First-principles data

A 2D sheet of HfPt4S4Se6 (C2/m, No. 12) (2 ML) was studied in rVV10, where its EA equals 5.02 eV.
Within HSE, ordered Mg0.5Cd0.5S0.5Se0.5(010) surface (Cm, No. 8) (d_slab = 8.3 Å) is found to have an ionization energy of 6.74 eV.
A slab model of the (010) surface of RuIrCo3 (thickness t ≈ 7 Å (ordered-cell indices), Rh substitution at the outermost Co sites) was studied in optPBE-vdW, where its total magnetic moment per atom equals 0.29 Bohr magnetons per atom.
Ga6S6Te2Se (C2/m, No. 12) was studied in HSE06+D3(BJ), where its calculated band-gap energy equals 0.00 eV.
Within HSE, Y3Te2Se(110) surface (I4/mmm, No. 139) (d_slab = 11.8 Å) is found to have a calculated band-gap energy of 0.00 eV.
Within HISS, HgZn2S3 (P21, No. 4) is found to have a calculated band-gap energy of 2.29 eV.
Pb2Sn2HgS5 (Cm, No. 8) was studied in DFT-LDA, where its calculated band-gap energy equals 0.56 eV.
Within DFT-LDA, a Mn dopant on a Pd site (Mn_Pd) in B2 PdIn (1 out of 16) (remark: doubtful) is found to have a total spin moment ms of the cell of 2.804 μ_B.
Hf2Nb2TiC5 (R3m, No. 160) was studied in HISS, where its DOS near EF (about ±0.4 eV) equals 0.214 states/eV per atom.
Within r2SCAN+SOC, MgY3Pd4 (P4/mmm, No. 123) is found to have a DOS near EF (about ±0.4 eV) of 0.492 states/eV per atom.
Within MS-B86bl, ordered Hg0.2Zn0.8Se0.2Te0.8 (Cm, No. 8) (remark: doubtful: the gap is so narrow that the bands may be crossed or inverted) is found to have a calculated band-gap energy of 0.13 eV.
Rb2HOBr(010) surface (P21/m, No. 11) (d_slab = 8.8 Å) was studied in GGA-PBEsol, where its EA equals 1.51 eV.
Sc2PdAu(110) surface (P4/mmm, No. 123) (d_slab = 7.0 Å) was studied in HISS (remark: doubtful: it includes the strain energy of another functional's geometry), where its surface energy equals 1.24 J/m².
Within r²SCAN, a neutral Au antisite on the Ag site (Au_Ag) (site 2 of 2) in PdAu12Ag3 (P4/mmm, No. 123) (relative to the pure elements, supercell of 32 atoms) is found to have a defect formation energy of 0.22 eV.
Within PBEsol+DMFT, Fe2Pt3Ni(110) surface (P4/mmm, No. 123) (d_slab = 5.7 Å) is found to have a calculated band-gap energy of 0.00 eV.
Within r²SCAN, a P dopant on a S site (P_S) in ordered Mg0.25Cd0.5Hg0.25S (I-42m, No. 121) (1 out of 16) is found to have a substitutional energy of 2.58 eV.
Within BEEF-vdW, Sr substituting for La (6-fold site) in La3Pt9AlB2 (P-3m1) (1 in 6) is found to have a DOS near EF (about ±0.4 eV) of 0.264 states/eV per atom.
škáchaite (CaCoC2O6) was studied in HISS, where its calculated largest eigenvalue gap in the neighborhood of the Fermi level equals 5.964 eV, its calculated E_gap (HOMO-LUMO) equals 5.964 eV and its largest atomic spin magnetic moment equals 2.748 μ_B.
Within r2SCAN+rVV10, a neutral missing Mo atom (Va_Mo) (next to 3 Mo and 11 V) in V13Mo3 (Amm2, No. 38) (32-atom host supercell) is found to have a DOS near EF (about ±0.4 eV) of 1.273 states/eV per atom.
Within r²SCAN, SrCaAg(110) surface (C2/m, No. 12) (d_slab = 16.1 Å) is found to have a surface energy of 0.62 J/m².
Sr2Ga3(100) surface (Fdd2, No. 43) (d_slab = 15.6 Å) was studied in PBEsol+D3(BJ) (remark: doubtful: it includes the strain energy of another functional's geometry), where its surface energy equals 1.05 J/m².
A Cl dopant on a Se site (Cl_Se) (site 4 of 4) in BaHgSe2 (Pmc21, No. 26) (1 out of 16) was studied in HSE (remark: doubtful), where its total spin moment ms of the cell equals 0.000 μ_B and its largest atomic spin magnetic moment equals 0.000 μ_B.
MnBiVO5 (P1) was studied in r²SCAN, where its largest atomic spin magnetic moment equals 4.240 μ_B.
A Zn dopant on a Si site (Zn_Si) in Sc3SiTe2 (C2/m, No. 12) (1 out of 6) was studied in HSE, where its DOS near EF (about ±0.4 eV) equals 0.317 states/eV per atom.
The (001) surface of SrSnF6 (Fm-3m) (17.5 Å film) was studied in r2SCAN+D3(BJ), where its ionization energy equals 9.52 eV.
A S dopant on a Se site (S_Se) in Sr2Mn2OSe2F2 (I4/mmm, No. 139) (1 out of 8) was studied in r²SCAN, where its substitutional energy equals -0.22 eV.
Within PET-OMAD-S (machine-learned potential), ordered Cd0.5Hg0.5S (R3m, No. 160) is found to have a formation energy per atom of -0.41 eV per atom.
HfFeRhAl(110) surface (F-43m, No. 216) (d_slab = 8.6 Å) was studied in r²SCAN (remark: doubtful: it includes the strain energy of another functional's geometry), where its surface energy equals 2.23 J/m².
InGaAlAs3(11-20) surface (P3m1, No. 156) (d_slab = 10.3 Å) was studied in PET-MAD-S 1.6 (machine-learned potential), where its surface energy equals 0.64 J/m².
Si substituting for Ga in InGeGaTe3 (P3m1) (1 in 4) was studied in r²SCAN (remark: doubtful), where its substitutional energy equals 0.95 eV.
Ca8RhAg2 (C2/m, No. 12) was studied in GGA-PBEsol, where its formation energy per atom equals -0.18 eV per atom.
Within PBE0, ordered In0.25Ga0.25Al0.5N (P-42c, No. 112) is found to have a calculated largest eigenvalue gap in the neighborhood of the Fermi level of 4.055 eV and a calculated E_gap (HOMO-LUMO) of 4.055 eV.